At the HSE level, MoSeBr in F-43m, #216 shows a calculated band-gap energy of 1.7 eV.
At the HSE level, CsKMg2F6 in P4/mmm, #123 shows a calculated band-gap energy of 9.2 eV.
At the r2SCAN+D4 level, CdGeI in P-3m1 shows a calculated band-gap energy of 0.8 eV.
According to HSE06+D3, PbMgI4 in C2/m, #12 has a calculated band-gap energy of 3.1 eV.
At the HSE06+D3 level, Na2PbHg3Cl12 in P2/m, #10 shows a calculated band-gap energy of 2.6 eV.
At the HSE level, Ca2MgSb2 in Pnma shows a calculated band-gap energy of 0.8 eV.
According to HSE, AgGaSnS4 in I-4, #82 has a calculated band-gap energy of 2.6 eV.
According to r²SCAN, Na4Lu3ScO8 in C2, #5 has a calculated band-gap energy of 4.5 eV.
At the HSE level, DyBO3 in P-1, #2 (remark: 4f levels left out) shows a calculated band-gap energy of 6.7 eV.
According to QSGW, Na5IO6 in C2/m, #12 has a calculated band-gap energy of 6.8 eV.
At the r²SCAN level, CaBeF4 in P6222, #180 shows a calculated band-gap energy of 8.2 eV.
According to HSE, LuOCl in P4/nmm, #129 has a calculated band-gap energy of 6.5 eV.
According to HSE, Al2TeSe in P-3m1 has a calculated band-gap energy of 1.6 eV.
According to HSE, NaPbI3 in P3m1 has a calculated band-gap energy of 2.2 eV.
According to r²SCAN, Li2SrTiS4 in I-42m, #121 has a calculated band-gap energy of 2.2 eV.
According to r2SCAN+rVV10, Ce2H(NH2)N2 in Pm, #6 has a calculated band-gap energy of 1.6 eV.